Q: What does r²SCAN give for Hf3O5(TeO3) (space group P-3, trigonal)?
A: The density is 8.09 g cm⁻³, the E_compound − E_competing phases is 36 meV per atom and the cohesive energy of the solid is 6.76 eV/atom.

Q: What does r²SCAN give for the (100) PtSbAs surface (space group Pnma, orthorhombic)?
A: The surface energy γ is 0.8 J/m2.